With DFT-r2SCAN, we obtain for La2Ni4PtGe3 (No. 115) an electrons per atom (filled shells, Pt 5d) of 9.0, a band centre from the Fermi level (filled shells, Pt 5d) of -3.45 eV, an electrons per atom (filled shells, Ge 4s) of 1.4, a band centre from the Fermi level (filled shells, Ge 4s) of -9.02 eV, an electrons per atom (filled shells, Ge 4p) of 3.1 and a band centre from the Fermi level (filled shells, Ge 4p) of -3.27 eV.
With DFT-r2SCAN, we obtain for La2Pd4Zn3 (No. 64) an electrons per atom (filled shells, Zn 3d) of 10 and a band centre from the Fermi level (filled shells, Zn 3d) of -7.38 eV.
Calculations on Sc3Zn2Si3 (Cmcm) with DFT-r2SCAN yield an electrons per atom (filled shells, Sc 3d) of 2.0, a band centre from the Fermi level (filled shells, Sc 3d) of -1.89 eV, an electrons per atom (filled shells, Zn 3d) of 9.9, a band centre from the Fermi level (filled shells, Zn 3d) of -8.01 eV, an electrons per atom (filled shells, Si 3p) of 3.5 and a band centre from the Fermi level (filled shells, Si 3p) of -3.36 eV.
Calculations on Na3Tl3CdCl8 (No. 166) with r2SCAN+rVV10 yield an electrons per atom (filled shells, Tl 6s) of 1.9, a band centre from the valence band top (filled shells, Tl 6s) of -3.15 eV, an electrons per atom (filled shells, Tl 6p) of 0.8, an electrons per atom (filled shells, Cd 4d) of 10, a band centre from the valence band top (filled shells, Cd 4d) of -7.01 eV and an electrons per atom (filled shells, Cl 3p) of 5.6.
With r2SCAN+U, we obtain for Fe10OF19 (No. 38) an electrons per atom (filled shells, Fe 3d) of 6.1, a band centre from the valence band top (filled shells, Fe 3d) of -3.83 eV, an electrons per atom (filled shells, O 2p) of 5.2, a band centre from the valence band top (filled shells, O 2p) of -3.91 eV, an electrons per atom (filled shells, F 2p) of 5.7 and a band centre from the valence band top (filled shells, F 2p) of -5.79 eV.
Calculations on Sc5Ni2RhIn2 (No. 127) with DFT-r2SCAN yield an electrons per atom (filled shells, Sc 3d) of 1.9, a band centre from the Fermi level (filled shells, Sc 3d) of -2.06 eV, an electrons per atom (filled shells, Ni 3d) of 8.9, a band centre from the Fermi level (filled shells, Ni 3d) of -2.35 eV, an electrons per atom (filled shells, Rh 4d) of 8.5 and a band centre from the Fermi level (filled shells, Rh 4d) of -2.78 eV.
With DFT-r2SCAN, we obtain for NaMg3(HPO4)2(PO4) (No. 15) an electrons per atom (filled shells, H 1s) of 0.4, a band centre from the valence band top (filled shells, H 1s) of -7.50 eV, an electrons per atom (filled shells, P 3p) of 1.1, a band centre from the valence band top (filled shells, P 3p) of -4.98 eV, an electrons per atom (filled shells, O 2p) of 5.2 and a band centre from the valence band top (filled shells, O 2p) of -2.71 eV.
Calculations on Sc2Se3 (No. 15) with DFT-r2SCAN yield an electrons per atom (filled shells, Sc 3d) of 1.6, an electrons per atom (filled shells, Se 4p) of 4.7 and a band centre from the valence band top (filled shells, Se 4p) of -2.41 eV.
Calculations on AcIn(PO4)2 (No. 147) with DFT-r2SCAN yield an electrons per atom (filled shells, Ac 5f) of 0.4, a band centre from the valence band top (filled shells, Ac 5f) of -2.29 eV, an electrons per atom (filled shells, P 3p) of 1.0, a band centre from the valence band top (filled shells, P 3p) of -4.67 eV, an electrons per atom (filled shells, O 2p) of 4.9 and a band centre from the valence band top (filled shells, O 2p) of -2.38 eV.
With DFT-r2SCAN, we obtain for NaNiH3 (No. 221) an electrons per atom (filled shells, Ni 3d) of 8.8, a band centre from the valence band top (filled shells, Ni 3d) of -2.12 eV, an electrons per atom (filled shells, H 1s) of 1.4 and a band centre from the valence band top (filled shells, H 1s) of -4.76 eV.
Calculations on Y2AgSi3 (No. 69) with DFT-r2SCAN yield an electrons per atom (filled shells, Y 4d) of 2.2, a band centre from the Fermi level (filled shells, Y 4d) of -2.59 eV, an electrons per atom (filled shells, Ag 4d) of 9.7, a band centre from the Fermi level (filled shells, Ag 4d) of -6.38 eV, an electrons per atom (filled shells, Si 3p) of 3.1 and a band centre from the Fermi level (filled shells, Si 3p) of -3.86 eV.
Calculations on C6H7ClN2O2 (No. 2) with r2SCAN+rVV10 yield an electrons per atom (filled shells, C 2p) of 2.5, a band centre from the valence band top (filled shells, C 2p) of -5.39 eV, an electrons per atom (filled shells, H 1s) of 0.5, a band centre from the valence band top (filled shells, H 1s) of -6.77 eV, an electrons per atom (filled shells, O 2p) of 4.6 and a band centre from the valence band top (filled shells, O 2p) of -3.88 eV.
With r2SCAN+rVV10, we obtain for NaAgSr2Cl6 (R3) an electrons per atom (filled shells, Ag 4d) of 9.9, a band centre from the valence band top (filled shells, Ag 4d) of -1.32 eV, an electrons per atom (filled shells, Cl 3p) of 5.8 and a band centre from the valence band top (filled shells, Cl 3p) of -2.28 eV.
Calculations on Cu2CoGeS4 (I-42m) with DFT-r2SCAN yield an electrons per atom (filled shells, Ge 4p) of 2.2, an electrons per atom (filled shells, S 3p) of 4.8 and a band centre from the valence band top (filled shells, S 3p) of -4.34 eV.
With DFT-r2SCAN, we obtain for Zn3Mo2O9 (P21/m) an electrons per atom (filled shells, Zn 3d) of 9.9, a band centre from the valence band top (filled shells, Zn 3d) of -4.46 eV, an electrons per atom (filled shells, Mo 4d) of 3.4, a band centre from the valence band top (filled shells, Mo 4d) of -4.54 eV, an electrons per atom (filled shells, O 2p) of 4.9 and a band centre from the valence band top (filled shells, O 2p) of -2.98 eV.
Calculations on B2 YbZn with DFT-r2SCAN yield an electrons per atom (filled shells, Yb 5d) of 2.4, a band centre from the Fermi level (filled shells, Yb 5d) of -2.23 eV, an electrons per atom (filled shells, Yb 4f) of 13.7, a band centre from the Fermi level (filled shells, Yb 4f) of -0.40 eV, an electrons per atom (filled shells, Zn 3d) of 9.9 and a band centre from the Fermi level (filled shells, Zn 3d) of -7.29 eV.